Simulation summary

When Y$_{4}$ScSiTe$_{5}$ in C2/m, No. 12 is calculated with hybrid DFT (HSE06) (remark: doubtful: it includes the strain energy of another functional's geometry), the E$_{mix}$ (ref. Sc$_{5}$SiTe$_{5}$ and Y$_{5}$SiTe$_{5}$, both C2/m) is 23.82 meV per atom. When Y$_{3}$Sc$_{2}$SiTe$_{5}$ in C2/m, No. 12 is calculated with rev-vdW-DF2 (remark: doubtful: it includes the strain energy of another functional's geometry), the E$_{mix}$ (ref. Sc$_{5}$SiTe$_{5}$ and Y$_{5}$SiTe$_{5}$, both C2/m) is 18.23 meV per atom.